DFT results

HSE06 on r²SCAN geometries gives an In atom (bonded to 6 O; 3.42 Å from the defect) at interstitial H (charge +1; as a hydroxyl; nearest metals Zn at 2.3 Å, In at 2.5 Å, In at 2.6 Å, In at 2.8 Å and In at 2.9 Å) in amorphous In-Zn mixed oxide with a molar In-to-Zn ratio of 1:2 (remark: such values missed their lab check, which had only other elements; a learned potential made the glass) a QCC C_Q for In-115 of -149 MHz.
LAK on r²SCAN geometries gives an In atom (bonded to 5 O at 2.09 to 2.28 Å) in amorphous In-Zn mixed oxide with a molar In-to-Zn ratio of 5:1 (quenched sample no. 3, free of defects) (remark: such values missed their lab check, which had only other elements; a learned potential made the glass) a QCC C_Q for In-115 of 323 MHz.